Simulation summary

diamond (C), Mg(C)–S(C) pair, charge +1, spin 1/2, about C3v symmetry, nucleus: C with 4 C at 1.47 to 1.57 Å, 1.47 Å from the atom with the most spin, mean of 6 alike; r²SCAN on HSE06 geometries; net spin on the atom (in its Voronoi cell) -0.002 electrons
CuAu-I ordered InGaAs₂, Sn(In)–V(Ga) pair, ordered model with indium and gallium on alternate (001) planes (actual alloy mostly disordered), defect charge -2; r2SCAN meta-GGA (remark: such values missed their lab check; one k-point can split like atoms by about 0.3 eV); initial-state As 3d binding-energy shift from the perfect crystal (one atom 1.3 Å from the defect's centre) -0.56 eV; initial-state As 3d binding-energy shift from the perfect crystal (one atom 3.0 Å from the defect's centre) -0.96 eV; initial-state As 3d binding-energy shift from the perfect crystal (one atom 3.1 Å from the defect's centre) -0.93 eV; initial-state As 3d binding-energy shift from the perfect crystal (one atom 3.3 Å from the defect's centre) -0.10 eV; initial-state As 3d binding-energy shift from the perfect crystal (one atom 3.4 Å from the defect's centre) -0.07 eV; initial-state As 3d binding-energy shift from the perfect crystal (one atom 4.0 Å from the defect's centre) -0.98 eV
amorphous InGaZnO4 (cooled at 270 K/ps), mean spectrum of 8 random O atoms, defect-free, quenched sample 8, 1 eV broadening, energy scale calibrated to ZnO's measured peak; r²SCAN with half a core hole (remark: not checked against measurements; a learned potential made the glass); peak cross-section of the O K-edge absorption (1st of 2 peaks) 0.98 Mb; peak cross-section of the O K-edge absorption (2nd of 2 peaks) 0.94 Mb
bare α-Al2O3(1-102), ordered monolayer of the sulfonic acid C12H26O3S (R-SO3H → RSO3* + H*, R = dodecyl, H* on a surface anion), 2.74 molecules per nm², 2 per cell; optB88-vdW on rev-vdW-DF2 geometries (remark: not checked against measurements); reaction energy per molecule (from the uncoated surface and the gas, negative if favourable) -4.73 eV
the gas-phase protolysis GeCl4 + (CH3)3CNH2 → GeCl3NHC(CH3)3 + HCl; PBE0-D3(BJ)//ωB97X-D3(BJ); reaction enthalpy at 298 K 31.2 kJ/mol
ZrC (Fm-3m), F migration by the interstitial mechanism, at rest F takes a site of C and pushes that atom out; r²SCAN + harmonic transition-state theory (remark: not checked against measurements; most of the impurity would be trapped at vacancies, so a measured diffusivity would be lower; reaching this path from the most stable site may cost more); log10 of the diffusivity in m²/s (100 °C) -51.4; log10 of the diffusivity in m²/s (400 °C) -31.9; log10 of the diffusivity in m²/s (800 °C) -22.9; activation energy of diffusion (Arrhenius slope at 400 °C) 3.23 eV; log10 of the diffusion prefactor D0 in m²/s (400 °C) -7.7
Cp adsorbed on Si-terminated TaSi2(10-12) precovered with 15.7 Si per nm², simulation cell of 1.53 nm² in the surface plane; rev-vdW-DF2 (remark: the layer has a lower arrangement that the search missed; the layer is metastable); net Bader charge on the adsorbate -1.69 e; work function change on adsorption -0.39 eV; highest harmonic wavenumber of the adsorbate 3107 cm-1
crystalline Ni (Fm-3m), etch reaction Ni(s) + CH3COOH(g) → Ni(CH3COO)(g) + 0.5 H2(g); RPBE//r²SCAN+rVV10 (remark: only r2SCAN+rVV10 has a lab check's verdict); overall reaction energy per atom removed 2.86 eV
otherwise H-terminated GaN(0001̄), reaction C2H5* + H* → C2H6(g) (recombinative desorption) at two neighbouring top atoms (N-C2H5 and N-H), 0.75 ML H coverage, 1.05 nm² surface cell; HSE06-D3(BJ)//r²SCAN+rVV10 (remark: r2SCAN+rVV10 missed its lab check on barriers; a spin crossing wasn't calculated; its electronic state is in doubt); activation barrier 4.14 eV; reverse barrier (from the adsorbed products) 0.27 eV
β-Si₃N₄(0001) terminated with 6.0 NH₂ and 6.0 NH groups per nm², reaction N-Zr(NEtMe)3* + NH3 + NH3 → N-Zr(NH2)(NEtMe)2* + HNEtMe + NH3 (co-reactant's ligand exchange; following N-H* + Zr(NEtMe)4 → N-Zr(NEtMe)3* + HNEtMe; the grafted Zr is bonded to one NH and one NH2 of the surface), periodic cell with a 1.50 nm² cross section; transition-state theory on r²SCAN+rVV10 (remark: this method missed its lab check on barriers; a higher saddle may lie on the way); log10 of the rate constant of crossing the barrier in s⁻¹ (from the adsorbed state, 100 °C) -3.1; log10 of the rate constant of crossing the barrier in s⁻¹ (from the adsorbed state, 200 °C) 0.0; log10 of the rate constant of crossing the barrier in s⁻¹ (from the adsorbed state, 300 °C) 2.0; log10 of the rate constant of crossing the barrier in s⁻¹ (from the adsorbed state, 400 °C) 3.4
dissociation of adsorbed N₂O into NO* and N* on Ru(0001) bearing 1.3 2,3-dimethyl-1,3-butadiene per nm², 1.59 nm² cell, dmbd: 2,3-dimethylbutadiene; harmonic transition-state theory on r²SCAN+rVV10//rev-vdW-DF2 (remark: the same calculation in rev-vdW-DF2 missed its lab check on clean surfaces' barriers); log10 of the forward rate constant in s⁻¹ (200 °C) 13.0; log10 of the forward rate constant in s⁻¹ (300 °C) 13.0; log10 of the forward rate constant in s⁻¹ (400 °C) 13.0; log10 of the backward rate constant in s⁻¹ (300 °C, per site at unit coverages) -7.5; log10 of the reaction probability per collision from the gas (300 °C, if the layer doesn't block it) 0.0
dissociation of adsorbed Si₃H₈ into adsorbed SiH₃SiH₂ and SiH₃ on the Co/Si-terminated CoSi(100) surface bearing 2.6 acetylacetonate (acac) per nm², 1.56 nm² cell, acac: acetylacetonate; RPBE//rev-vdW-DF2 (remark: an adsorbate has partly split; it may split as it lands); activation barrier from the adsorbed reactant 1.11 eV
ZrCp(NMe2)3 adsorbed on a free monolayer of WS2, adsorbed as the whole molecule, 0.72 per square nanometre; r²SCAN+rVV10; net Bader charge on the adsorbate 0.02 e; vacuum level shift on adsorption -0.17 eV
gaseous MoCl2I2; PW6B95-D3(BJ)//ωB97X-D3(BJ) (remark: the singlet is spin-contaminated, so the true gap may be twice this); energy of the singlet relative to the triplet 31.1 kJ/mol
LiF (Fm3̄m, No. 225), under (110)[11̄0] shear, all other stress components relaxed; r2SCAN meta-GGA (remark: past the first instability in r2SCAN); distance between the Li-F neighbours that the load stretches most (at 14% shear strain) 2.173 Å; distance between the Li-F neighbours that the load stretches most (at 17.5% shear strain) 2.227 Å; distance between the Li-F neighbours that the load stretches most (at 21% shear strain) 2.286 Å; distance between the Li-F neighbours that the load stretches most (at 24.5% shear strain) 2.346 Å; distance between the Li-F neighbours that the load stretches most (at 28% shear strain) 2.407 Å; distance between the Li-F neighbours that the load stretches most (at 31.5% shear strain) 2.470 Å
a free-standing (011) film of 8 cation layers cut from polar orthorhombic (Pca21) ZrO2, polar axis c, bare; r²SCAN+rVV10 (remark: not checked against measurements; it may have no barrier to the lower form; only metastable); effective coordination number in cation layer 1 (counted from the polarization's positive face) 5.3; effective coordination number in cation layer 2 (counted from the polarization's positive face) 6.6; effective coordination number in cation layer 3 (counted from the polarization's positive face) 6.2; effective coordination number in cation layer 4 (counted from the polarization's positive face) 6.2; effective coordination number in cation layer 5 (counted from the polarization's positive face) 6.6; effective coordination number in cation layer 6 (counted from the polarization's positive face) 6.7
interstitial O near SiO₂-covered polar faces of GaN, 5.1 Å into the GaN from interface 2, the N face, (000-1), of GaN against SiO2, bonded to 4 Ga at charge +2, bonded to 3 Ga at charge -2; HSE06 hybrid DFT (remark: one site in one model; includes a wider rearrangement of the stack; the defect moves or rebonds away from this site; this method missed its lab check); transition level above valence band of amorphous SiO2 (+1/0) 2.65 eV; transition level below conduction band of amorphous SiO2 (+1/0) 4.82 eV
ZrSiO₄ (I4₁/amd, No. 141), migration of the ruthenium interstitial, path: the lowest for long-range travel, charge +1; r2SCAN meta-GGA (remark: a change of spin could lower the barrier; a rival form or path lies close; the supercell may bias an open shell's anisotropy; not checked against measurements); slope of the migration barrier with tensile biaxial strain in the (001) plane -104 meV/%; slope of the migration barrier with tensile strain under uniaxial stress along [100] -50 meV/%
amorphous phase of In-Ga-Zn-O with 2:3:1 cation stoichiometry, O atom (bonded to 4 In; 3.44 Å from the defect) at an O vacancy (charge +2; the missing O was bonded to 4 In; nearest metals In at 2.0 Å, In at 2.3 Å, In at 2.3 Å, In at 2.4 Å and Ga at 3.8 Å); r2SCAN meta-GGA (remark: not checked against measurements; a learned potential made the glass; includes a lasting rearrangement of the glass; without the cell's charged background, about 0.2 eV higher per unit of positive charge; with the core hole its sign may differ); initial-state O 1s binding-energy shift (relative to its element's mean in the defect-free film) 0.15 eV; initial-state O 1s binding-energy shift (relative to the same atom without the defect) -0.11 eV
TiN (Fm-3m), ordered alloy with Ta on 1 of 8 Ti sites, neutral Ti7TaN8 cell of symmetry Fm-3m; RPBE; mean lattice constant a (of the host's cell) 4.297 Å
single indium atom on the (100) face of iridium; transition-state theory on r²SCAN+rVV10 (remark: this method missed its lab check on barriers); rate per path of hopping in the easiest direction (25 °C) 660 s⁻¹; rate per path of hopping in the easiest direction (100 °C) 61000 s⁻¹; rate per path of hopping in the easiest direction (250 °C) 1.1e+07 s⁻¹; rate per path of hopping in the easiest direction (400 °C) 1.9e+08 s⁻¹
second transition state for NH₃-assisted hydrolysis of the Si–N bond in the silicon nitride cluster model Si(OH)₃-NHSi(OH)₃ in aqueous solution, 3 further explicit waters, etchant at 1 mol/L, associative path; at this point: H transfer; ωB97M-V/SMD//B3LYP-D4; Si-N Wiberg bond order (bond to the leaving group) 0.50; intrinsic atomic orbital charge on the central Si 1.84 e; intrinsic atomic orbital charge on the leaving N -1.10 e
gas-phase ion-pair formation e⁻ + Si(OMe)3(dmae) → Si(OMe)3⁻ + dmae⁺ (rearranged) + e⁻, dmae: 2-dimethylaminoethoxo; ωB97M-V//ωB97X-D3(BJ) (remark: not checked against measurements); thermochemical threshold energy at 0 K 8.57 eV
otherwise hydrogen-saturated 2×1 silicon (001) surface, band of the antisymmetric Ge-H stretch of GeH2 bonded to two Ge (one mode per cell) at the reacting site after the step Ge2H6(g) → Ge2H5* + H* (at the two atoms of one dimer (bare Ge and bare Ge)), lateral cell size 2.4 nm²; DFT (PBEsol) (remark: the product may have lower forms); harmonic wavenumber 2066 cm-1
N vacancy near the Si₃N₄-on-Si(001) interface after F addition to the defect, in the amorphous Si₃N₄, 0.3 Å away from interface 1; TASK (remark: one site in one model; the defect moves or rebonds away from this site; includes a wider rearrangement of the stack; its depth differs with its charge; the same calculation in HSE06 missed its lab check); transition level above valence band of Si (+1/0) 0.31 eV
a-HfO₂ on a-In₂O₃, In atom (bonded to 5 O at 2.07 to 2.24 Å; 3.1 Å from the defect's centre; 3.3 Å into the amorphous In2O3 from the interface) at an O vacancy with added N (charge +4; spin moment 1 μB; 0.3 Å into the amorphous In2O3 from the interface) in a stack; r²SCAN ΔSCF on HSE06 geometries (remark: atoms' shifts narrowly missed their lab check; one small model of the interface; the mean of any spin-split line; includes a wider rearrangement of the stack; atoms move off their sites); core-level In 3d binding-energy shift (relative to the same atom without the defect) 0.89 eV
fluorinated monoclinic HfO2(-111), with 18.3 F per nm², ligand transfer F* + Zn(CH3)2 → CH3* + ZnF(CH3), which hands CH3 to a top Hf atom (originally bonded to 5 F and 3 O), 1.31 nm² cell; r²SCAN+rVV10 (remark: not checked against measurements; the starting site has a lower form; the surface is metastable, as it has a lower form); energy of the most strongly bound state found (relative to the separated reactants) -0.80 eV; reaction energy (from the most strongly bound state found to the separated products) 2.03 eV
H/Si₀.₅Ge₀.₅(100)-(2×1) at a coverage of one H on each dimer atom, etch step (*Ge)(*Si)(*SiH)GeH + HCl(g) → (*Ge)(*Si)GeHCl + *SiH2 (HCl breaking the Ge-Si dimer bond), at the reacting Ge, whose initial neighbours H, Si, Si and Ge sit at 1.54, 2.40, 2.46 and 2.44 Å, with cleavage of the 2.46 Å bond, lateral cell area 1.22 nm²; rev-vdW-DF2//r²SCAN+rVV10 (remark: not checked against measurements; one random arrangement of the alloy); adsorption energy before reaction (negative if bound) -0.21 eV; reaction energy (from the separated reactants to the product) -0.68 eV
gaseous Pt(CO)3(PMe3), name: tricarbonyl(trimethylphosphine)platinum; binary-encounter-Bethe (BEB) theory on Hartree-Fock orbitals with an ωB97M-V threshold (remark: not checked against measurements); electron-impact ionization rate coefficient (Maxwellian electrons, kT = 2 eV) 8.2e-16 m³/s; electron-impact ionization rate coefficient (Maxwellian electrons, kT = 3 eV) 5.2e-15 m³/s; electron-impact ionization rate coefficient (Maxwellian electrons, kT = 5 eV) 3e-14 m³/s; electron-impact ionization rate coefficient (Maxwellian electrons, kT = 10 eV) 1.6e-13 m³/s
4H-SiC, B(C)–Mg(Si) pair, minimum-energy configuration at every charge state; DD-r²SCAN (remark: the pair may not be bound; not checked against measurements); relaxation volume (charge -3, Fermi level at the valence band top) 13.4 Å³; relaxation volume (charge -3, Fermi level at the conduction band bottom) 11.9 Å³; slope of the formation energy with tensile biaxial strain in the (001) plane (charge -3, Fermi level at the valence band top) -318 meV/%; slope of the formation energy with tensile strain under uniaxial stress along [100] (charge -3, Fermi level at the valence band top) -127 meV/%
rock-salt ZrN (Fm3̄m, No. 225), F(N)–V(N) pair, at the global minimum of its migration energy profile; r2SCAN meta-GGA (remark: not checked against measurements); relaxation volume 4.0 Å³
the gas-phase protolysis SiH(CH3)3 + PH3 → CH3Si(CH3)2PH2 + H2; CCSD(T)//ωB97X-D3(BJ) (remark: the same calculation in ωB97M-V missed its lab check on activation energies); activation enthalpy at 298 K (from separated reactants, singlet path) 258.5 kJ/mol